Computed values

HSE06 gives HgMoTe2 (P-6m2) a calculated E_gap of 1.4 eV.
HSE06 predicts that Hf3TaNi4InSn3 (P-4m2, tetragonal) has a calculated E_gap of 0.4 eV.